Q: What does RPBE give for the coincidence interface of Al-terminated θ-CuAl2(001) with TiN(001) (surface cell ratio 1:4, misorientation 0°, ε1 = 0.3% and ε2 = 0.3% in TiN) (remark: not checked against measurements; an idealized interface)?
A: The W_sep for cleavage within the CuAl2, interfacial CuAl2 layer left on the interface is 2.00 J m⁻².